DFT results

compound  space group  case  functional  remark  result
HfNbV2C4  R3m  Mn substituting for V (site 1 of 4), 8.33% Mn  r2SCAN  -  density of states within about 0.4 eV of the Fermi level 0.398 states/eV per atom; spin polarisation near the Fermi level 0.56 %; net spin moment of the cell 2.917 μB; largest spin moment on one atom 2.621 μB
VMoAs4  Cm  (010) surface, 6.5 Å film  r2SCAN+SOC  -  work function 4.7 eV
ZrPd2Cu  Pmmn  (100) surface, 4.6 Å film  vdW-DF3-opt1  doubtful: it includes the strain energy of another functional's geometry  surface energy 1.8 J/m²
Ga4CoCa  P21/m  -  WC  -  density of states within about 0.4 eV of the Fermi level 0.527 states/eV per atom
Pd8MgCa3  Cm  neutral palladium vacancy (site 4 of 4), 36-atom supercell, referenced to the pure elements  PET-OMAD-S (machine-learned potential)  -  formation energy 1.7 eV
ordered Al0.125Ga0.875P0.5As0.5  P-1  -  PET-OMat-S (machine-learned potential)  -  volume 18 Å³ per atom
Al4BaO7  P63/m  -  LDA  -  mean electron effective mass 0.46 electron masses
zirconia  Pbcn  -  r2SCAN  -  mean electron effective mass 1.57 electron masses
GaCsSe2  C2  neutral cesium vacancy, 32-atom supercell, referenced to the pure elements  PBEsol  -  formation energy 3.6 eV
Y2CSe  P63/mmc  -  vdW-DF3-opt1  -  theoretical gap between filled and empty levels 0.000 eV
TiSc3N4  Cmmm  neutral scandium vacancy (site 2 of 2), 32-atom supercell, referenced to the pure elements  PET-OMat-S (machine-learned potential)  -  formation energy 5.4 eV
Hf2Co2In  P4/mbm  -  r2SCAN  -  formation energy -0.3 eV per atom
CaKRbH4  I4mm  -  OFR2  doubtful: it includes the strain energy of another functional's geometry  formation energy -0.4 eV per atom
Ag2ZnSiTe4  I-42m  neutral Zn-on-Si antisite, 32-atom cell  HSE06  -  theoretical widest gap near the Fermi level 0.803 eV; theoretical gap between filled and empty levels 0.000 eV
IrBaP  P213  sulfur atom occupying a phosphorus lattice site, substituted fraction x = 1/8  PBEsol  -  density of states within about 0.4 eV of the Fermi level 0.268 states/eV per atom
(101) ordered CoGa0.8Al0.2 surface  P4/mmm  film thickness 11.1 Å  LDA  -  theoretical band gap 0.0 eV
SnGa3Pd2Sc6  I4mm  -  r2SCAN+D3(BJ)  -  formation energy -0.8 eV per atom
Al4SeS3Te2  Cm  -  r2SCAN  -  volume 26 Å³ per atom
(10-10) GaZr2 surface  P63/mmc  film thickness 12.5 Å  HSE06  doubtful: it includes the strain energy of another functional's geometry  surface energy 2.1 J/m²
V2Sn  I4/mmm  -  mBEEF  doubtful: it includes the strain energy of another functional's geometry  formation energy -0.1 eV per atom
Ga3RhCa3Ge2  P-62m  neutral gallium vacancy, 27-atom supercell, referenced to the pure elements  r2SCAN  -  formation energy 1.7 eV
FeLaCN  P4/nmm  gallium atom occupying an iron lattice site, substituted fraction x = 1/8  r2SCAN-L  doubtful: it includes the strain energy of another functional's geometry  substitution energy 1.0 eV
MnCo4AgSe8  F-43m  -  PBEsol  -  formation energy -0.3 eV per atom
zircon-type ScVO4  I41/amd  (110) surface, 4.8 Å film  HSE06  -  ionization potential 8.9 eV
Rb2KCoH6  Fm-3m  (110) surface, 8.8 Å film  PBEsol  -  surface energy 0.4 J/m²
Ra2LuMoO6  Fm-3m  (110) surface, 5.9 Å film  PBEsol  -  surface energy 1.2 J/m²
BiO2  Pnna  Ge substituting for Bi (site 1 of 2), 1 in 16  HSE06  doubtful: it includes the strain energy of another functional's geometry  substitution energy 0.8 eV
Mg3Ag3Zn2  Immm  (100) surface, 8.3 Å film  PBEsol  doubtful  density of states within about 0.2 eV of the Fermi level 0.238 states/eV per atom
Ga3Rh4Hf  P4/mmm  -  HSE06  -  density of states within about 0.4 eV of the Fermi level 0.265 states/eV per atom
(100) HgNaCsTe2 surface  I-4m2  film thickness 9.5 Å  PBEsol  -  ionization potential 4.1 eV
GaFeHf4  P4/mcc  -  HSE06  -  density of states within about 0.4 eV of the Fermi level 0.692 states/eV per atom
Sn3Si11  I-4m2  neutral antisite silicon on the tin sublattice (site 1 of 2), periodic cell with 28 atoms  r2SCAN  -  theoretical widest gap near the Fermi level 0.379 eV; theoretical gap between filled and empty levels 0.379 eV